First-principles data

τ-MnAl [P4/mmm], +1% uniaxial strain along [100] by DFT-HSE06 => calculated bandgap 0.00 eV
Au3Cu [Pm-3m], -2% biaxial strain in the (110) plane by DFT-r2SCAN => lowest zone-center optical phonon frequency (negative if imaginary) 70.52 cm-1